{"compound": "rutile (titania)", "system": "Sn dopant on a Ti site (Sn_{Ti})", "method": "HSE06", "minimum Sn–O interatomic distance in charge state +2 [Å]": 1.94, "tin displacement from the lattice site in the +2 charge state [Å]": 0.28, "minimum Sn–O interatomic distance in charge state +1 [Å]": 2.00, "tin displacement from the lattice site in the +1 charge state [Å]": 0.08, "minimum Sn–O interatomic distance in charge state 0 [Å]": 2.04, "tin displacement from the lattice site in the 0 charge state [Å]": 0.00}
{"compound": "ceria (cerium dioxide)", "system": "Sn dopant on a Ce site (Sn_{Ce})", "method": "r2SCAN", "remark": "this charge state isn't settled", "minimum Sn–O interatomic distance in charge state +4 [Å]": 2.07, "tin displacement from the lattice site in the +4 charge state [Å]": 0.45, "minimum Sn–O interatomic distance in charge state +3 [Å]": 2.07, "tin displacement from the lattice site in the +3 charge state [Å]": 0.44, "minimum Sn–O interatomic distance in charge state +2 [Å]": 2.08, "tin displacement from the lattice site in the +2 charge state [Å]": 0.35}
{"compound": "rhombohedral yttrium oxyfluoride", "system": "Sn dopant on an Y site (Sn_{Y})", "method": "HSE06", "minimum Sn–O interatomic distance in charge state +1 [Å]": 2.00, "tin displacement from the lattice site in the +1 charge state [Å]": 0.15, "minimum Sn–O interatomic distance in charge state -1 [Å]": 2.21, "tin displacement from the lattice site in the -1 charge state [Å]": 0.10}
{"compound": "B-tantala", "system": "Sn dopant on a Ta site (Sn_{Ta})", "method": "DD-RSH-CAM", "remark": "this charge state isn't settled", "minimum Sn–O interatomic distance in charge state +1 [Å]": 1.92, "tin displacement from the lattice site in the +1 charge state [Å]": 0.24, "minimum Sn–O interatomic distance in charge state 0 [Å]": 1.98, "tin displacement from the lattice site in the 0 charge state [Å]": 0.18, "minimum Sn–O interatomic distance in charge state -1 [Å]": 1.96, "tin displacement from the lattice site in the -1 charge state [Å]": 0.07}